DFT results

Compound; Symmetry; System; Theory; Remark; Result
N5Sc3Y2; C2/m, monoclinic; ε_biax = +1.5% in the (001) plane; DFT-PBE; doubtful: the gap is so narrow that the bands may be crossed or inverted; calculated energy band gap 0.03 eV
Mg4NSbCl2; I-4m2; -; PET-OMAD-S (machine-learned potential); -; lowest zone-center optical phonon frequency (negative if imaginary) -213.0 1/cm
γ-O8P2Zn3; -; +1.5% [001]/[010] shear strain; DFT-PBEsol; -; "total energy per atom referenced to zero strain 0.217 meV/atom; shear stress τ 0.486 GPa"
C3NbW2; P-6m2, hexagonal; ordering with P3m1 symmetry, 33% of pairs unlike; PW91; -; formation energy per atom -0.13 eV per atom
CaO6SnZr2; P4/mmm, tetragonal; -; SevenNet-l3i5 (machine-learned potential); -; volume 14.6 Å³/atom
Sr2CaGa3Si3H3; R3; -; HSE03; -; calculated energy band gap 0.64 eV
Ta3V8W; R3m, rhombohedral; ε_biax = -1.2% in the (0001) plane; LAK; -; electronic density of states near the Fermi level (within about 0.4 eV) 0.708 states/eV per atom
Ba2CaO9Zr3; P-3m1, trigonal; -; SevenNet-0 (machine-learned potential); without LO-TO splitting; highest Γ-point phonon frequency 793 1/cm
NbO10Ta2V; Pmm2, orthorhombic; -; DFT-PBEsol; doubtful; harmonic mean of the directional hole effective masses 2.421 m_0
ZrN; P-6m2; -; DFT-PBEsol; -; "density of states at the Fermi level 0.908 states/eV per atom; Fermi velocity averaged over the Fermi surface 2.841 10⁵ m/s"
O2Si; C2/c, monoclinic; -2.25% axial strain along [100] at fixed cross-section; PET-OMAD-S+D3(BJ) (machine-learned potential); -; "total energy per atom referenced to zero strain 1.839 meV/atom; uniaxial tensile stress (negative in compression) -1.869 GPa"
AgGaSeTe; R3m, rhombohedral; lattice fixed to that of InGaSeTe; r2SCAN+D3(BJ); -; "electronic density of states near the Fermi level (within about 0.2 eV) 0.732 states/eV per atom; Fermi velocity averaged over the Fermi surface 4.168 10⁵ m/s"